Compound  Case  Functional  Remark  Result
In on Ta's site in amorphous Ta50N32O18  mean over sites  DFT (r2SCAN)  not checked against measurements; a learned potential made the glass; some hops differ from the host atom's; sites were chosen for an easy hop of the host's atom  E_b(solute–V_Ta), neighbouring pair, positive for attraction 0.36 eV; activation energy of the vacancy hop relative to that of Ta itself (difference in barriers minus vacancy binding) -0.97 eV
Mg substituting for Ta in amorphous Ta40W35Si25  average over sites  DFT (r2SCAN)  not checked against measurements; a learned potential made the glass; only 1 site gave a value; sites were chosen for an easy hop of the host's atom  E_b(solute–V_Ta), neighbouring pair, positive for attraction 0.33 eV; vacancy exchange barrier with a neighboring Ta vacancy 0.16 eV; activation energy of the vacancy hop relative to that of Ta itself (difference in barriers minus vacancy binding) -1.58 eV
Pd substituting for Ta in amorphous Ta40W35Si25  average over sites  RPBE on r2SCAN geometries  not checked against measurements; a learned potential made the glass; only 2 sites gave a value; sites were chosen for an easy hop of the host's atom  E_b(solute–V_Ta), neighbouring pair, positive for attraction 0.14 eV; vacancy exchange barrier with a neighboring Ta vacancy 0.43 eV; activation energy of the vacancy hop relative to that of Ta itself (difference in barriers minus vacancy binding) -0.54 eV
Zr substituting for Ta in amorphous Ta50N32O18  average over sites  PBEsol on r2SCAN geometries  not checked against measurements; a learned potential made the glass; sites were chosen for an easy hop of the host's atom  E_b(solute–V_Ta), neighbouring pair, positive for attraction 0.34 eV; vacancy exchange barrier with a neighboring Ta vacancy 0.92 eV; activation energy of the vacancy hop relative to that of Ta itself (difference in barriers minus vacancy binding) -0.90 eV
In substituting for Ta in amorphous Ta39Al14N47  average over sites  DFT (r2SCAN)  not checked against measurements; a learned potential made the glass; some hops don't start from their lowest state; sites were chosen for an easy hop of the host's atom  E_b(solute–V_Ta), neighbouring pair, positive for attraction 0.00 eV; vacancy exchange barrier with a neighboring Ta vacancy 0.24 eV; activation energy of the vacancy hop relative to that of Ta itself (difference in barriers minus vacancy binding) -1.45 eV
Li substituting for Ta in amorphous Ta4N  average over sites  DFT (r2SCAN)  not checked against measurements; a learned potential made the glass; only 2 sites gave a value; sites were chosen for an easy hop of the host's atom  E_b(solute–V_Ta), neighbouring pair, positive for attraction -0.22 eV; vacancy exchange barrier with a neighboring Ta vacancy 0.25 eV
B substituting for Ta in amorphous Ta50Si20N30  average over sites  RPBE on r2SCAN geometries  not checked against measurements; a learned potential made the glass; some hops differ from the host atom's; only 1 site gave a value; sites were chosen for an easy hop of the host's atom  E_b(solute–V_Ta), neighbouring pair, positive for attraction 0.23 eV; activation energy of the vacancy hop relative to that of Ta itself (difference in barriers minus vacancy binding) -1.10 eV
Zn substituting for Ta in amorphous Ta50Si20N30  average over sites  PBEsol on r2SCAN geometries  not checked against measurements; a learned potential made the glass; sites were chosen for an easy hop of the host's atom  E_b(solute–V_Ta), neighbouring pair, positive for attraction 0.08 eV
Y substituting for Ta in amorphous Ta2N  average over sites  DFT (r2SCAN)  not checked against measurements; a learned potential made the glass; only 1 site gave a value; sites were chosen for an easy hop of the host's atom  E_b(solute–V_Ta), neighbouring pair, positive for attraction 1.02 eV
Sb substituting for Ta in amorphous Ru37Ta37N26  average over sites  PBEsol on r2SCAN geometries  not checked against measurements; a learned potential made the glass; some hops differ from the host atom's; only 2 sites gave a value; sites were chosen for an easy hop of the host's atom  E_b(solute–V_Ta), neighbouring pair, positive for attraction 0.42 eV
Sb substituting for Ta in amorphous Ta50N32O18  average over sites  DFT (r2SCAN)  not checked against measurements; a learned potential made the glass; some hops differ from the host atom's; sites were chosen for an easy hop of the host's atom  E_b(solute–V_Ta), neighbouring pair, positive for attraction 0.17 eV
Ge substituting for Ta in amorphous Cu50Ta50  average over sites  RPBE on r2SCAN geometries  not checked against measurements; a learned potential made the glass; only 1 site gave a value; sites were chosen for an easy hop of the host's atom  E_b(solute–V_Ta), neighbouring pair, positive for attraction -0.15 eV; vacancy exchange barrier with a neighboring Ta vacancy 0.27 eV